Q: What does r²SCAN give for carbon-site gallium (GaC) (2-fold site) in rhombohedral B₄C (1/12 substitution) (remark: doubtful)?
A: The M_tot per cell is 0.481 μB and the largest single-site spin moment (m_max) is 0.061 μB.

Task: estimate the TPSS result for silicon-site aluminum (AlSi) in wurtzite SiC (biaxial ε∥ = -0.5% on (0001), 25% Al) (remark: doubtful).
Answer: M_tot per cell 0.211 μB and largest single-site spin moment (m_max) 0.095 μB

Task: estimate the PBEsol result for F substituting for O (next to 2 Si and 1 Ti) in TiGeSi2O8 (space group Immm) (1 in 24).
Answer: M_tot per cell 1 μB and largest single-site spin moment (m_max) 0.212 μB

Q: What does PBE give for O substituting for N (next to 2 In and 4 Sc) in ScInN2 (space group P4/mmm) (1 in 16) (remark: doubtful)?
A: The M_tot per cell is 0.417 μB and the largest single-site spin moment (m_max) is 0.027 μB.

Task: estimate the PBEsol result for a neutral lithium self-interstitial (Liᵢ) in LiO (space group P6̄2m) (36-atom simulation cell).
Answer: M_tot per cell 1 μB and largest single-site spin moment (m_max) 0.153 μB

Task: estimate the HSE06 result for Ti substituting for Ta in Ta2O5 (space group Pbam) (1 in 8) (remark: doubtful).
Answer: M_tot per cell 0.000 μB and largest single-site spin moment (m_max) 0.001 μB

Q: What does HSE06 give for a neutral magnesium monovacancy (VMg) (site 6 of 6) in Mg₆SbAs₃ (space group Cm) (30-atom simulation cell) (remark: doubtful)?
A: The M_tot per cell is 0.000 μB.

Task: estimate the PBE result for a neutral gallium monovacancy (VGa) in GaSc₃O₆ (space group R3̄) (40-atom simulation cell).
Answer: M_tot per cell 3 μB and largest single-site spin moment (m_max) 0.315 μB

Q: What does PBE give for a neutral gallium monovacancy (VGa) (next to 4 P) in Ga₃P₂As (space group P3m1) (24-atom simulation cell)?
A: The M_tot per cell is 1.085 μB and the largest single-site spin moment (m_max) is 0.155 μB.

Task: estimate the TASK result for gallium-site iron (FeGa) (site 1 of 4) in InGa₄AlP₆ (space group P3m1) (1/12 substitution).
Answer: M_tot per cell 5 μB and largest single-site spin moment (m_max) 3.662 μB

Task: estimate the PBEsol result for yttrium-site zirconium (ZrY) in RbYF₄ (space group R3̄m) (1/4 substitution).
Answer: M_tot per cell 1 μB

Q: What does r²SCAN give for Sb substituting for S (next to 1 Be and 3 Zn) in Mg2BeZn2S5 (space group R3m) (1 in 20) (remark: doubtful: the moment doesn't fit the electron count, so bands are partly filled on this k-mesh)?
A: The M_tot per cell is 0.778 μB and the largest single-site spin moment (m_max) is 0.113 μB.

Task: estimate the PBEsol result for a neutral oxygen self-interstitial (Oᵢ) in NiO (space group R3̄m) (28-atom simulation cell).
Answer: M_tot per cell 0.001 μB and largest single-site spin moment (m_max) 1.219 μB

Q: What does r2SCAN+D3(BJ) give for aluminum-site lead (PbAl) in In₂AlGaO₆ (space group R3) (1/4 substitution)?
A: The M_tot per cell is 0.926 μB and the largest single-site spin moment (m_max) is 0.225 μB.

Q: What does PBE give for aluminum-site lead (PbAl) in CuAlSi₂N₄ (space group I4̄) (1/4 substitution) (remark: doubtful)?
A: The M_tot per cell is 0.374 μB and the largest single-site spin moment (m_max) is 0.066 μB.

Task: estimate the optB88-vdW result for a neutral interstitial hydrogen atom (Hᵢ) in BaCuB₂O₅ (space group C2) (27-atom simulation cell) (remark: doubtful).
Answer: M_tot per cell 0.189 μB and largest single-site spin moment (m_max) 0.489 μB

Task: estimate the vdW-DF-C09 result for a neutral sulfur-on-tungsten antisite (SW) in WMoSSe₃ (space group P3m1) (24-atom simulation cell) (remark: doubtful).
Answer: M_tot per cell 0.000 μB

Q: What does PBEsol give for Fe substituting for Si (6-fold site) in γ-Si3N4 (space group Fd-3m) (4.17% Fe)?
A: The M_tot per cell is 2 μB and the largest single-site spin moment (m_max) is 1.738 μB.

Task: estimate the r2SCAN+D3(BJ) result for a neutral gallium monovacancy (VGa) in GaNbS₂Se₂ (space group Pm) (24-atom simulation cell).
Answer: M_tot per cell 0.999 μB and largest single-site spin moment (m_max) 0.214 μB

Task: estimate the r²SCAN result for a neutral potassium monovacancy (VK) in CsKPdBr₄ (space group Pmmm) (28-atom simulation cell).
Answer: M_tot per cell 1 μB and largest single-site spin moment (m_max) 0.123 μB

Q: What does PBEsol give for sulfur-site arsenic (AsS) in MnS (space group R3̄m) (1/14 substitution) (remark: doubtful)?
A: The M_tot per cell is 0.005 μB and the largest single-site spin moment (m_max) is 3.937 μB.

Q: What does PBE give for a neutral titanium monovacancy (VTi) in SrTiO₃ (space group Amm2) (30-atom simulation cell) (remark: doubtful)?
A: The M_tot per cell is 3.998 μB.

Task: estimate the PW91 result for a neutral H interstitial in Sr2CaF6 (space group P-3m1) (36-atom cell).
Answer: M_tot per cell 1 μB and largest single-site spin moment (m_max) 0.609 μB

Task: estimate the LDA result for indium-site silicon (SiIn) (next to 1 In and 3 Se) in In₃GaTe₂Se₂ (space group P3m1) (1/12 substitution) (remark: doubtful).
Answer: M_tot per cell 0.013 μB and largest single-site spin moment (m_max) 0.001 μB

Q: What does r²SCAN give for a neutral cadmium monovacancy (VCd) in CdHfO₃ (space group R3c) (70-atom simulation cell) (remark: doubtful: the moment doesn't fit the electron count, so bands are partly filled on this k-mesh)?
A: The M_tot per cell is 1.445 μB and the largest single-site spin moment (m_max) is 0.078 μB.

Q: What does RPBE give for a neutral yttrium-on-tantalum antisite (YTa) (site 1 of 2) in LaYTa₂O₈ (space group C2) (24-atom simulation cell)?
A: The M_tot per cell is 2 μB and the largest single-site spin moment (m_max) is 0.534 μB.

Q: What does PBE give for aluminum-site germanium (GeAl) in MgZnAl₄O₈ (space group I4̄m2) (1/8 substitution) (remark: doubtful)?
A: The M_tot per cell is 0.000 μB and the largest single-site spin moment (m_max) is 0.000 μB.

Q: What does PBE give for a neutral La vacancy in LaAgF4 (space group R-3m) (24-atom cell) (remark: doubtful: the moment doesn't fit the electron count, so bands are partly filled on this k-mesh)?
A: The M_tot per cell is 1.5 μB and the largest single-site spin moment (m_max) is 0.527 μB.

Q: What does PBE give for O substituting for N (next to 1 Al, 2 Ga and 1 Sc) in ScGaAl2N4 (space group Pm) (under +1.6% of biaxial strain in the (001) plane ({10-10} on the underlying hexagonal axes), 25% O) (remark: doubtful: the moment doesn't fit the electron count, so bands are partly filled on this k-mesh)?
A: The M_tot per cell is 0.653 μB and the largest single-site spin moment (m_max) is 0.122 μB.

Q: What does PBE give for germanium-site indium (InGe) (site 2 of 2) in GeSi₂N₄ (space group Pm) (1/4 substitution) (remark: doubtful: the moment doesn't fit the electron count, so bands are partly filled on this k-mesh)?
A: The M_tot per cell is 0.667 μB and the largest single-site spin moment (m_max) is 0.257 μB.

Q: What does WC give for silicon-site boron (BSi) (site 2 of 4) in Si₆CGe₅ (space group Pmm2) (1/12 substitution) (remark: doubtful)?
A: The M_tot per cell is 0.013 μB and the largest single-site spin moment (m_max) is 0.004 μB.

Task: estimate the LAK result for a neutral tin monovacancy (VSn) (site 1 of 2) in SnGeSiN₄ (space group Pm) (28-atom simulation cell).
Answer: M_tot per cell 4 μB and largest single-site spin moment (m_max) 0.622 μB